DFT results

According to DFT-HSE06, orthorhombic CGe2Si in Pmm2, no. 25 (+3% (001) biaxial strain) has a density of states within about 0.2 eV of the Fermi level of 0.174 states/eV per atom and a mean Fermi velocity of 9.905 10⁵ m/s.
According to MACE-MPA-0 (machine-learned potential), Mg2GeO4 in I-42m has a lowest optical phonon at the zone centre (negative if imaginary) of 204.4 cm⁻¹.
At the BLYP level, tetragonal BaN2Zr in P4/nmm, no. 129 (at 16 GPa) (remark: without LO-TO splitting) shows a top optical phonon of 750 cm-1.
According to WC, tetragonal AuTi2V in P4/mmm, no. 123 has a mean Fermi velocity of 3.143 10⁵ m/s.
At the HSE06+BSE level, scheelite-type LuO4V (at 20 GPa) (remark: doubtful) shows a binding energy of the lowest direct exciton of 0.646 eV and a refractive index at 589 nm with excitons of 2.394.
At the HSE12 level, rhombohedral CdHgSeTe in R3m, no. 160 shows a computed smallest direct gap of 0.436 eV.
At the HISS level, tetragonal AgBaSn3 in I4mm, no. 107 shows a density of states within about 0.2 eV of the Fermi level of 0.216 states/eV per atom.
According to DFT-HSE06, rhombohedral Hg5Se4Te in R3m, no. 160 ([0001] axis strained by +2.4%, remaining dimensions unchanged) has a computed band gap of 0.00 eV.
At the DFT-r2SCAN level, rhombohedral Cu3Ir4 in R3, no. 146 (at 5 GPa) shows a density of states within about 0.2 eV of the Fermi level of 0.903 states/eV per atom.
According to DFT-PBEsol, rock-salt PbTe in Fm-3m, no. 225 (+0.75% [110] uniaxial strain) has a computed smallest direct gap of 0.646 eV. Measurements on unstrained PbTe (rocksalt, Fm-3m) find a smallest direct gap of 0.32 eV (300 K, direct).
According to DFT-r2SCAN, cubic Ba2O6RuTl in Fm-3m, no. 225 (remark: not the ground state) has a volume of 14.5 Å³/atom.
According to DFT (LDA), HfNbC2 in P-6m2 has a density of states within about 0.2 eV of the Fermi level of 0.271 states/eV per atom and a mean Fermi velocity of 6.030 10⁵ m/s.
At the DFT-PBEsol level, orthorhombic CoGe2 in Cmce, no. 64 (+3% (100) biaxial strain, out-of-plane dimension fixed) shows a density of states within about 0.4 eV of the Fermi level of 0.521 states/eV per atom, an energy relative to the unstrained cell of 25.08 meV/atom and a mean in-plane stress, positive in tension of 8.834 GPa.
According to DFT-r2SCAN, Ti2N2O in Cmc21 has a shear modulus (Hill average) of 30.56 GPa, a Young's modulus (Hill average) of 82.53 GPa, a Poisson's ratio (Hill average) of 0.350, a longitudinal speed of sound in a polycrystal of 6.849 km/s and a transverse speed of sound in a polycrystal of 3.288 km/s.
According to DFT-PBEsol, tetragonal CdP2 has a static permittivity of 11.7.
According to MS-PBEl, tetragonal Ga5MoSc2 in I4mm, no. 107 has a density of states within about 0.2 eV of the Fermi level of 0.412 states/eV per atom.
At the DFT-r2SCAN level, orthorhombic Ir3Ru in Pmmm, no. 47 (remark: doubtful) shows a mean Fermi velocity of 5.653 10⁵ m/s.
According to DFT-HSE06, tetragonal LuRu2Si2Y in P4mm, no. 99 has an energy of formation of -0.98 eV/atom.
According to DFT-HSE06, monoclinic BaCuSe3Y in P2_1/m, no. 11 (cell parameters taken from BaCuBiSe3) has a computed band gap of 1.57 eV.
According to DFT-r2SCAN, trigonal AlAs3GaIn in P3m1, no. 156 (-1.5% [0001] uniaxial strain) has an energy relative to the unstrained cell of 2.212 meV/atom and a uniaxial stress, positive in tension of -1.878 GPa.
According to DFT-HSE06, cubic Mg2PdSc in F-43m, no. 216 has a bulk modulus of 71 GPa.
At the MGGAC level, monoclinic Al2Ge2O7 in C2/m, no. 12 (remark: doubtful) shows a hole mass (harmonic mean over directions) of 1.800 m_e.
At the PET-OMAD-S (machine-learned potential) level, orthorhombic Al2AsGaP2 in Imm2, no. 44 shows an elastic Debye temperature of 415.6 K.
According to DFT-HSE06, KAgSe in P4/nmm (+5.4% shear strain between [001] and [110]) (remark: without LO-TO splitting) has a top optical phonon of 146 cm-1.